Crystal; Case; Functional; Remark; Result
clean RuAl(110); Si atom (bonded to H and 3 Cl) of intact adsorbed SiHCl3, θ = 1.00 nm⁻²; PBEsol ΔSCF on r2SCAN+rVV10 geometries; "not checked against measurements; at best metastable, as a reacted form is lower"; Si 2p3/2 XPS chemical shift with respect to Si bound to H and 3 Cl in gas-phase SiHCl3, aligned to the vacuum level by adding the adsorbate-free surface's work function -1.84 eV
clean α-Al2O3(0001) surface; Si atom (bonded to 4 Cl) of intact adsorbed SiCl4, θ = 0.73 nm⁻²; PBEsol ΔSCF on r2SCAN+rVV10 geometries; "not checked against measurements; at best metastable, as a reacted form is lower"; EB(Si 2p3/2) − EB(Si 2p3/2 of Si bonded to 4 Cl in gas-phase SiCl4) -0.40 eV
a-SiO2 with OH coverage of 4.1 nm⁻²; "Si atom (in SiH2; bonded to 2 H, and to O and Si of the surface) of reacted SiH2 (inserted into a surface Si-O bond), θ = 0.69 nm⁻²"; r2SCAN ΔSCF on r2SCAN+rVV10 geometries; "not checked against measurements; one small patch, and a learned potential made the glass; the surface is metastable, as it has a lower form; other products may be lower"; "EB(Si 2p3/2) − EB(Si 2p3/2 of Si bonded to 2 H in gas-phase SiH2) -1.22 eV; Si 2p3/2 initial-state shift vs. Si bound to 2 H in SiH2(g) 0.55 eV; Si 2p3/2 core-level shift minus its initial-state part, relative to Si bonded to 2 H in gas-phase SiH2 -1.77 eV"
bare a-InGaZnO4; Si atom (bonded to 4 Cl, and to O of the surface) of intact adsorbed SiCl4, θ = 0.86 nm⁻²; HSE06 ΔSCF on r2SCAN+rVV10 geometries; "not checked against measurements; one small patch, and a learned potential made the glass; at best metastable, as a reacted form is lower"; EB(Si 2p3/2) − EB(Si 2p3/2 of Si bonded to 4 Cl in gas-phase SiCl4) -0.80 eV
clean CoSi2(111) with the surface stacking sequence Si/Co/Si; Si atom (bonded to 2 F, and to Co and Si of the surface) of intact adsorbed SiF2, θ = 0.91 nm⁻²; r2SCAN ΔSCF on r2SCAN+rVV10 geometries; not checked against measurements; "Si 2p3/2 chemical shift from silicon bonded to 2 F in the free SiF2 molecule, vacuum-referenced by adding the adsorbate-free surface's work function -3.79 eV; initial-state component of the Si 2p3/2 XPS chemical shift with respect to Si coordinated by 2 F in gaseous SiF2, after addition of the adsorbate-free substrate's work function 0.62 eV; Si 2p3/2 binding-energy shift due to final-state effects, relative to silicon bonded to 2 fluorine atoms in gaseous SiF2, after adding the work function of the surface without adsorbates -4.41 eV"
Ir(111) surface with a 1/4 ML (2×2) oxygen overlayer in fcc hollow sites; "Si atom (in Cl3Si; bonded to 3 Cl, and to O of the surface) of reacted Si2Cl6 (split into Cl2Si (on Ir and O), Cl3OSi (with O from the slab, on Ir) and Cl (on Ir)), θ = 0.98 nm⁻²"; RPBE ΔSCF on r2SCAN+rVV10 geometries; "not checked against measurements; other products may be lower"; vacuum-referenced Si 2p3/2 binding-energy shift (work function of the adsorbate-free surface added) vs. gas-phase Si2Cl6 (Si bonded to 3 Cl and Si) -0.58 eV
Ru(0001)-(2×2) with 0.25 ML of O in hcp sites; "Si atom (in Cl4Si2; bonded to 2 Cl and Si, and to 2 Ru of the surface) of reacted Si2Cl6 (split into Cl4Si2 (on O and Ru) and 2 × Cl (on Ru)), θ = 0.99 nm⁻²"; PBEsol ΔSCF on r2SCAN+rVV10 geometries; "not checked against measurements; other products may be lower"; vacuum-referenced Si 2p3/2 binding-energy shift (work function of the adsorbate-free surface added) vs. gas-phase Si2Cl6 (Si bonded to 3 Cl and Si) -3.10 eV